| formula | case | method | remark | complexation free energy at 25 °C (reactant complex minus separated reactants) [kJ/mol] | Gibbs energy of the addition intermediate at 25 °C measured from the isolated reactants [kJ/mol] | G_rel of TS2 (Ge–O formation, Si–Ge and O–O scission, H-transfer, 25 °C, zero at isolated reactants) [kJ/mol] | product-complex free energy at 25 °C, referenced to the free reactants [kJ/mol] |
|---|---|---|---|---|---|---|---|
| Si–Ge oxidation reaction between HO2⁻ and the Si(OH)F2–GeH3 molecular cluster model of SiGe in aqueous solution | 3 extra explicit H2O, [etchant] = 1 M, multistep oxidation pathway | r2SCAN-D4/SMD//B3LYP-D4 | this method missed its lab check | -36.0 | -45.7 | -52.8 | -500.9 |